DFT results

AlWCAs [P3m1] was studied in DFT-LDA, where its N(E) within ~0.2 eV of EF equals 0.535 states/eV per atom and its average band velocity magnitude at EF equals 6.568 10⁵ m/s.
hexagonal close-packed Tl (-1% (0001) biaxial strain) was studied in DFT (PBE), where its unit-cell edge length a equals 3.581 Å and its longest Tl–X distance (X = first-shell neighbor) equals 3.581 Å. When unstrained Tl (hex, P63/mmc) is measured, a = 3.46 Å.
HfWO₅ [Pmn2₁] (at a pressure of 5 GPa) was studied in DFT (PBE), where its longest Hf–X distance (X = first-shell neighbor) equals 2.102 Å and its volumetric strain equals -2.944 %.
Co₃NiGe₄ [R3] (keeping the Co₃NiSi₄ lattice) was studied in rSCAN, where its N(E) within ~0.2 eV of EF equals 0.368 states/eV per atom.
In₂GaAlN₄ [P3m1] (P3m1 chemical order, 20% hetero-pairs) was studied in DFT (PBE), where its atomic volume equals 14 Å³ per atom.
Within DFT (PBE), CuGaSeTe [Cc] (+2% (100) biaxial strain) is found to have a longest Cu–X distance (X = first-shell neighbor) of 2.618 Å and an out-of-plane strain ε⊥ for the (100) orientation of -1.175 %.
Within HSE06@PBE, 3R-MoS2 [R3m] (at 2 GPa) is found to have a theoretical Eg^dir of 2.484 eV.
TiSiC₂ [R3m] (-2% (0001) biaxial strain) was studied in HSEsol, where its theoretical bandgap energy equals 1.9 eV.
Ti₂Ga [P6₃/mmc] (at a pressure of 5 GPa) was studied in DFT (PBE), where its theoretical bandgap energy equals 0.0 eV.
Mg₂SnGeO₆ [R3] was studied in DFT-LDA, where its atomic volume equals 10 Å³ per atom.
Within PET-OMat-S (machine-learned potential), InGaN₂ [Cm] (under uniaxial strain of +1.5% in the [010] direction, other dimensions fixed) is found to have an energy difference ΔE with respect to the unstrained lattice of 2.319 meV/atom and an axial stress under uniaxial loading (tensile positive) of 3.525 GPa.
Within DFT (PBEsol), InGa₄Sb₅ [R3m] is found to have a unit-cell edge length a of 4.383 Å, a c of 53.71 Å, a density of 5.589 g cm⁻³ and an average nearest-neighbor distance of 2.662 Å.
Within DFT (PBE), a two-dimensional structure of MoO₃ is found to have a theoretical Eg^dir of 2.779 eV.
Within revPBE, Cr₃NbN₄ [P4/mmm] is found to have an atomic volume of 10 Å³ per atom.
A two-dimensional structure of SnSSe was studied in PBE+rVV10L, where its IP equals 6.2 eV.
Nb₂W₃ [I4/mmm] was studied in LAK, where its N(E) within ~0.2 eV of EF equals 0.504 states/eV per atom.
Pt₃TeSSe₄ [Cm] (at a pressure of 3 GPa) was studied in r2SCAN+D3(BJ), where its longest Se–X distance (X = first-shell neighbor) equals 2.527 Å and its volumetric strain equals -6.587 %.
GeSiN2 [R3m] (-1% biaxial strain in the (0001) plane) was studied in PBE+D3(BJ), where its unit-cell edge length a equals 2.915 Å, its c equals 21.01 Å, its density equals 4.146 g cm⁻³, its average nearest-neighbor distance equals 1.813 Å, its shortest center-to-vertex distance in the Ge coordination polyhedron equals 2.000 Å and its longest Ge–X distance (X = first-shell neighbor) equals 2.000 Å.
Within SevenNet-l3i5 (machine-learned potential), TiGe2O6 [C2] is found to have a B0 of 22 GPa.
Within DFT (PBEsol), AgNiAsCl [R3m] (+0.75% (0001) biaxial strain) is found to have a N(E) within ~0.2 eV of EF of 0.673 states/eV per atom, an average band velocity magnitude at EF of 2.761 10⁵ m/s, an energy difference ΔE with respect to the unstrained lattice of 0.468 meV/atom and a mean in-plane normal stress in the tension-positive convention of 0.660 GPa.
Within DFT (PBE), Ti₃MoCo₂ [Fmm2] (under uniaxial strain of +2% in the [100] direction) is found to have a longest Mo–X distance (X = first-shell neighbor) of 3.180 Å and an average Poisson strain of -0.554 %.
SnAl [P6₃/mmc] was studied in DFT (PBEsol) (remark: doubtful), where its N(EF) equals 0.446 states/eV per atom and its average band velocity magnitude at EF equals 6.727 10⁵ m/s.
zinc-blende AlP [F-43m] was studied in DFT (PBE), where its atomic volume equals 21 Å³ per atom.
MoN [I4/mmm] was studied in optB88-vdW, where its N(E) within ~0.2 eV of EF equals 0.489 states/eV per atom and its relative energy E_rel (reference: P63mc structure) equals 271.5 meV/atom.
Ba3Hf2TiO9 [P4/mmm] was studied in MACE-MPA-0 (machine-learned potential), where its formation energy equals -3.4 eV per atom.
Within SevenNet-0 (machine-learned potential), BaSc₂HfO₆ [P4/mmm] is found to have a min. optical phonon freq. at Γ (imag. as negative) of -283.0 cm^-1.
Sr2SnNbO6 [P4/mmm] was studied in MACE-MPA-0 (machine-learned potential), where its stiffness matrix element C44 equals 59.08 GPa.
Within r2SCAN meta-GGA, ScNbO₄ [Cmmm] is found to have an electron effective mass of 0.87 m_e.
Within HSE06@PBE, zinc-blende GaN [F-43m] (-1.2% (001) biaxial strain) is found to have a theoretical Eg^dir of 3.072 eV. In the lab, unstrained GaN (zinc-blende, F-43m) shows a band gap of 3.27 eV (approximate value).
Within r2SCAN meta-GGA, GaAlO₃ [R32] is found to have an atomic volume of 9 Å³ per atom.
KSbS₂ [C2/c] was studied in BLYP, where its electron effective mass equals 0.49 m_e.
LaIn₂Sn [P4/mmm] (+1.5% (110) biaxial strain) was studied in DFT (PBEsol) (remark: doubtful: the k-mesh, or the interpolation on it, may be too coarse), where its N(E) within ~0.2 eV of EF equals 0.620 states/eV per atom and its average band velocity magnitude at EF equals 4.827 10⁵ m/s.